{"formula": "interstitial F in amorphous Ga-Zn oxide (Ga:Zn = 1:1)", "case": "at a site where it rests at charge -1 as a fluoride ion, with F bonded to Zn at 2.03 Å, Zn at 2.05 Å, Fermi level at the conduction band minimum, against ½F2", "xc": "HISS", "remark": "a learned potential made the glass; not checked against measurements; one site in one model", "formation energy (charge -1) [eV]": -4.23}
{"formula": "an extra H atom in amorphous W2N", "case": "in one cell, at the most stable site, with nearby atoms W 1.85, W 1.88, W 1.94 Å away, without zero-point energy", "xc": "RPBE on rescaled r²SCAN geometries", "remark": "not checked against measurements; the glass itself settled at a site, which makes this unsure; a learned potential made the glass", "solution energy at the most stable site (per atom, from H2 gas) [eV]": -0.01}
{"formula": "cubic tantalum(IV) carbide", "sg": "#225", "case": "randomly distributed N_C substitutional defects, C-site fraction 6%, overall site fraction 2.9/100", "xc": "DFT-PBEsol", "typical distance from N to the nearest N [Å]": 4.72, "typical distance from N to the nearest C [Å]": 3.12, "typical distance from N to the nearest Ta [Å]": 2.25, "typical distance from C to the nearest C [Å]": 3.13, "typical distance from C to the nearest Ta [Å]": 2.21, "typical distance from Ta to the nearest Ta [Å]": 3.10}
{"formula": "gas-phase reaction SeH(vinyl) → SeH2 + C2H2", "xc": "r²SCAN-D4//PBE0-D3(BJ)", "remark": "not checked against measurements", "reaction enthalpy at 298 K [kJ/mol]": 150.4}